First-principles data

We ran G0W0@ωB97X-D3(BJ)//ωB97X-D3(BJ) on gaseous Co(iPr-amd)2 (name: bis(N,N'-diisopropylacetamidinato)cobalt) (remark: not checked against measurements) and found that its vertical ionization energy from occupied level 1 (counted from the HOMO, degenerate levels as one) is 7.1 eV, its vertical ionization energy from occupied level 2 (counted from the HOMO, degenerate levels as one) is 7.2 eV, its vertical ionization energy from occupied level 3 (counted from the HOMO, degenerate levels as one) is 7.3 eV, its vertical ionization energy from occupied level 4 (counted from the HOMO, degenerate levels as one) is 7.5 eV, its vertical ionization energy from occupied level 5 (counted from the HOMO, degenerate levels as one) is 7.9 eV and its vertical ionization energy from occupied level 6 (counted from the HOMO, degenerate levels as one) is 8.0 eV.
We ran RPBE//rev-vdW-DF2 on the release of adsorbed cyclopentadienyl and SiI₂ from cyclo[CH(SiI₂)CHCHCHCH]* on Si-terminated ZrSi₂(021) (axis setting c < a < b) (remark: the barrier may be far too high, as the top wasn't joined to the reactant; no saddle, as the path falls straight to the products) and found that its maximum energy along the proposed reaction path, relative to the adsorbed reactant is 0.13 eV.
When interstitial H in amorphous In-Al-Zn oxide (In:Al:Zn = 3:1:2) (charge +1, as a hydroxyl whose O is bonded to Zn at 2.04 Å, In at 2.22 Å, In at 2.26 Å, with the next O 1.75 Å from H) is calculated with r2SCAN meta-GGA (remark: a learned potential made the glass; this method's wavenumbers just missed their lab check), the ω(O-H), harmonic stretch is 3213 cm⁻¹, the O-H bond length is 0.990 Å and the Bader net charge on hydrogen is 0.61 e.
When a Si atom (bonded to C and 3 Cl) of intact adsorbed SiMeCl3 on bare Ru(0001) (coverage 0.99 per nm²) is calculated with PBEsol ΔSCF on r²SCAN+rVV10 geometries (remark: not checked against measurements; at best metastable, as a reacted form is lower), the core-level Si 2p3/2 binding-energy shift (relative to Si bonded to C and 3 Cl in gaseous SiMeCl3, after adding the adsorbate-free surface's work function) is -1.24 eV.
We ran r2SCAN meta-GGA on a Zn atom (bonded to 4 O; 2.53 Å from the defect) at interstitial H (charge -1; as a hydroxyl; nearest metals Zn at 2.3 Å, Zn at 2.5 Å, Zn at 2.5 Å, Zn at 2.6 Å and Ga at 2.9 Å) in amorphous In-Ga-Zn-O (In:Ga:Zn = 1:1:4) (remark: not checked against measurements; a learned potential made the glass; it may ionize in a larger cell; metals trap two of the electrons, and in HSE06 such forms are almost never as stable as charge +1; includes a lasting rearrangement of the glass; without the cell's charged background, about 0.2 eV higher per unit of positive charge; with the core hole its sign may differ) and found that its Zn 1s BE shift (initial state only) vs. mean Zn BE of the defect-free film is 0.39 eV and its defect-induced initial-state shift in the Zn 1s binding energy of the same atom is 0.04 eV.
We ran DFT (PBEsol) on the band of the antisymmetric C-H stretch of CH3 bonded to N (the lower in wavenumber of 2 such; 6 modes per cell) at the reacting site after the step C-H* + Hf(NMe2)4 → C-Hf(NMe2)3* + HNMe2 on diamond(111), with one H on each top C atom (0.9 nm² cell) (remark: the product may have lower forms) and found that its intensity-weighted band center in the harmonic approximation is 2893 cm⁻¹.
We ran r²SCAN+rVV10 on hydroxylated monoclinic ZrO2(001), with 7.5 bridging OH per nm², after adsorbing 7.5 HCl per nm² (1.07 nm² cell) (remark: a rebuilt layer, which a real surface needn't reach) and found that its vacuum level shift relative to the unmodified surface, referenced to the electrostatic potential deep in the slab is 1.25 eV.
We ran r²SCAN + T-matrix and Boltzmann transport on Sr on In's site in ZnInGaO4 (R3m) (ordered model, charge -1, no free-carrier scattering, 1e20 defects/cm³, 300 K, relaxation-time approximation) (remark: this method missed its lab check on dopants that give free carriers; the defect's scattering is probably a little low; the real, disordered material conducts heat much less well) and found that its phonon frequency f_50 at 50% of the accumulated κph is 1.7 THz and its cutoff phonon mean free path for 50% accumulation of κ_lat is 160 nm.
When In on P's site in zinc-blende InP (F-43m) (charge -1, spin 1/2, about Cs symmetry, nucleus: In with 3 P at 2.56 to 2.61 Å and 1 In at 2.65 Å, 2.65 Å from the atom with the most spin, mean of 2 alike) is calculated with DD-PBE0 on HSE06 geometries (remark: the isotropic part lacks core polarization), the ¹¹⁵In isotropic hyperfine constant is 135 MHz and the axial hyperfine parameter b for indium-115 (with A∥ = a + 2b) is 17.5 MHz.
We ran RPBE//r²SCAN+rVV10 on the reaction O-Co(C5H5)* + iPrOH → O-Co(OiPr)* + CpH (co-reactant's ligand exchange; following O-H* + CoCp2 → O-Co(C5H5)* + CpH; the grafted Co is bonded to one O and one OH of the surface) on α-cristobalite SiO₂(101) with single silanols (one OH per surface Si) at 4.9 per nm² (1.63 nm² cell) (remark: not checked against measurements; a second program differs on some of this step's energies; the reference surface isn't in its lowest form; the reference surface relaxed to a lower form) and found that its reaction energy after desorption of the gaseous product, relative to the separated reactants is 0.43 eV, its energy of the adsorbed products relative to the separated reactants, before desorption is 0.24 eV and its energy needed to release the adsorbed product into the gas phase is 0.19 eV.
When surface-bound CH₃N(CH₃)CHCH₂ on aluminum-terminated Ni₂Al₃(101̄1) is calculated with r²SCAN+rVV10//rev-vdW-DF2 (remark: the same calculation in rev-vdW-DF2 missed its lab check), the E_ads (negative if bound) is -2.39 eV and the formation energy w.r.t. CH₄(g) + NH₃(g) + H₂(g) is 2.58 eV.
We ran DFT (PBEsol) on the band of the C-C stretch of CH3 bonded to C (mixed with the rock of CH3 bonded to C; the highest in wavenumber of 3 such; 4 modes per cell) at the reacting site after the step Hf(NEtMe)4 → Hf(NEtMe)3* + NEtMe* on bare beta-Si₃N₄ (0001) (1.5 nm² cell) (remark: not checked against measurements; the product may have lower forms) and found that its IIR per cell (E ⊥ surface) is 3.9 km/mol.